DFT results

| formula | space group | system | functional | remark | result | observed |
|---|---|---|---|---|---|---|
| Lu<sub>3</sub>NbO<sub>7</sub> | Cmcm | - | HSE06 hybrid DFT | - | E<sub>form</sub> -3.45 eV/atom | - |
| In<sub>3</sub>Ga<sub>2</sub>P<sub>2</sub>As<sub>3</sub>(010) | Cm | thickness t = 4.1 Å | HISS | - | computed energy band gap 2.54 eV | - |
| AgSnSb | F-43m | - | AM05 | - | computed energy band gap 0.00 eV | - |
| HfZr<sub>2</sub>Pd | P4/mmm | neutral antisite Pd on the Zr sublattice, cell size N<sub>atoms</sub> = 32 | DFT (PBEsol) | - | average DOS within approximately ±0.4 eV of the Fermi level 0.882 states/eV per atom | - |
| CoVO<sub>4</sub>(001) | C2/m | thickness t = 5.9 Å | HSE06 hybrid DFT | - | computed energy band gap 1.59 eV | - |
| Mn<sub>3</sub>Cr<sub>2</sub>Fe<sub>3</sub>Co<sub>3</sub>Si<sub>5</sub> | R3m | - | DFT (PBEsol) | doubtful | E<sub>form</sub> -0.43 eV/atom | - |
| MoFePtNi | - | film, in (100) orientation,, ~7 Å thick | DFT (PBEsol) | - | a 3.618 angstrom; length of lattice vector b 7.819 angstrom; mean nearest-neighbor separation 2.471 angstrom; vertical height h between the lowest and highest atoms 5.413 angstrom | - |
| CrFeSb<sub>4</sub>(110) | P2/m | thickness t = 8.3 Å | r2SCAN meta-GGA | - | magnetic moment per atom 0.99 Bohr magnetons per atom | - |
| Li<sub>3</sub>CuCl<sub>4</sub>(11-20) | R3m | thickness t = 3.8 Å | HSE06 hybrid DFT | - | mean nearest-neighbor separation 2.195 angstrom; film thickness (nucleus to nucleus) 2.358 angstrom; minimum atomic pair distance r<sub>min</sub> 2.119 angstrom | - |
| Y<sub>4</sub>Bi<sub>3</sub> | I-43d | - | r2SCAN+rVV10+SOC | - | average DOS within approximately ±0.4 eV of the Fermi level 0.938 states/eV per atom | - |
| La2AuAl7 | P4mm | Si substituting for Al (site 2 of 5), 1 in 28 | r2SCAN meta-GGA | - | a 4.367 angstrom; unit cell dimension c 10.96 angstrom; average distance from the dopant site to its 5 nearest neighbors 2.575 angstrom; change in average atomic volume -0.499 % | - |
| NaN<sub>3</sub>(10-10) | R-3m | thickness t = 5.3 Å | r2SCAN meta-GGA | - | specific surface energy 0.49 J/m² | - |
| AgSnMnTe<sub>3</sub> | - | film, in (001) orientation,, around 9 Å in thickness, indices relative to the ordered structure's axes, outermost Te exchanged for Se | HSE06 hybrid DFT | - | maximum local spin moment 4.355 Bohr magnetons | - |
| diamond (C) | - | Ga at a substitutional site, 1 in every 54 substituted | r2SCAN meta-GGA | doubtful: the moment doesn't fit the electron count, so bands are partly filled on this k-mesh | computed maximum bandgap in the neighbourhood of the Fermi energy 3.186 eV; computed E<sub>LUMO</sub> − E<sub>HOMO</sub> 0.000 eV | undoped C (diamond, Fd-3m): band gap 5.45 eV |
| TaReS<sub>4</sub> | P-1 | - | optB88-vdW | - | average DOS within approximately ±0.4 eV of the Fermi level 0.333 states/eV per atom | - |
| CaRu<sub>2</sub>P<sub>2</sub> | I4/mmm | substitutional Sr impurity at the Ca site, 1 in every 5 substituted | HSE06 hybrid DFT | - | substitution energy 0.29 eV | - |